DFT results

With r²SCAN, we obtain for orthorhombic Ag2Ba3In9 (space group Immm) a density of states at the Fermi energy of 0.28 per eV per atom.
With r²SCAN, we obtain for tetragonal Pd3SiSr (space group P4/nmm) a density of states at the Fermi energy of 0.33 per eV per atom.
Calculations on rhombohedral Cr9Ru4 (space group R-3m) with r²SCAN yield a density of states at the Fermi energy of 0.76 per eV per atom.
With r²SCAN, we obtain for cubic MnPdZn2 (space group Fm-3m) a density of states at the Fermi energy of 0.32 per eV per atom.